Calculated properties

At the harmonic transition-state theory on r²SCAN+rVV10//rev-vdW-DF2 level, the reaction of adsorbed HF with adsorbed O to form adsorbed OH and adsorbed F on ruthenium (0001) (remark: the same calculation in rev-vdW-DF2 missed its lab check on barriers) shows a log10 of the site-normalized forward rate constant in s⁻¹ at unit coverages, 200 °C of 10.7, a log10 of the site-normalized forward rate constant in s⁻¹ at unit coverages, 300 °C of 10.8, a log10 of the site-normalized forward rate constant in s⁻¹ at unit coverages, 400 °C of 10.9 and a base-10 logarithm of the per-site reverse rate constant in s⁻¹ at 300 °C and unit coverages of 10.7.
According to harmonic transition-state theory on r²SCAN+rVV10//rev-vdW-DF2, ring cleavage of surface-bound cyclo[CCHCHCHCHCH] to give the open-chain species CHCHCHCHCCH* on Mo(111) (remark: the same calculation in rev-vdW-DF2 missed its lab check on barriers) has a log10 k_fwd (s⁻¹) at 200 °C of 7.4, a log10 k_fwd (s⁻¹) at 300 °C of 8.4, a log10 k_fwd (s⁻¹) at 400 °C of 9.2 and a 300 °C reverse rate constant, log10(k/s⁻¹) of 3.5.